{"compound": "bare ruthenium(0001)", "system": "reaction CCTBA → C12H9Co2O6* + H* (by C-H scission; CCTBA = dicobalt hexacarbonyl tert-butylacetylene) at a full inhibitor layer of butanethiol (bound by BuSH → C4H9S* + ½ H2; 5.7 per nm²), 1.57 nm² surface unit cell, gas-phase pressure of 10 Pa", "method": "transition-state theory on rev-vdW-DF2//r²SCAN+rVV10", "remark": "not checked against measurements; a surface atom is drawn up, over an unknown barrier; from a constrained structure, not a true saddle; with estimated vibrations", "log10 of the rate constant from the adsorbed state in s⁻¹ at 250 °C": -52.2}
{"compound": "bare tungsten(110)", "system": "dimethylbis(methylcyclopentadienyl)hafnium adsorbed on a full inhibitor layer of aniline (bound by aniline → C6H6N* + ½ H2; 2.7 per nm²), slab cell with a surface area of 1.48 nm²", "method": "rev-vdW-DF2//r²SCAN+rVV10", "remark": "not checked against measurements", "E_ads of the molecule (negative = bound) [eV]": -0.75}
{"compound": "bare C54-TiSi2(001)", "system": "H2O adsorbed on a full inhibitor layer of butanal (bound by butanal → C4H7O* + H*; 3.8 per nm²), 1.57 nm² cell", "method": "transition-state theory on rev-vdW-DF2//r²SCAN+rVV10", "remark": "r2SCAN+rVV10 missed its lab check on layers' densities and losses; the slab has a lower form", "activation energy for molecular desorption from the Arrhenius equation at 250 °C [eV]": 0.36, "log10 k_des (k_des in s⁻¹) for desorption of the intact molecule at 150 °C": 10.1, "log10 k_des (k_des in s⁻¹) for desorption of the intact molecule at 250 °C": 10.9, "log10 k_des (k_des in s⁻¹) for desorption of the intact molecule at 350 °C": 11.5, "log10 k_des (k_des in s⁻¹) for desorption of the intact molecule at 450 °C": 11.8}
{"compound": "bare copper(111)", "system": "reaction Hf(NMe2)4 → Hf(NMe2)3* + NMe2* (Hf(NMe2)4 = tetrakis(dimethylamido)hafnium) at a full inhibitor layer of 1,3-diisopropylimidazol-2-ylidene (bound by IiPr → IiPr*; 1.3 per nm²), slab cell with a surface area of 1.48 nm²", "method": "optB88-vdW//r²SCAN+rVV10", "remark": "not checked against measurements; the inhibitors move aside, over an unknown barrier", "reaction energy to the adsorbed products, relative to the separated reactants [eV]": 0.90}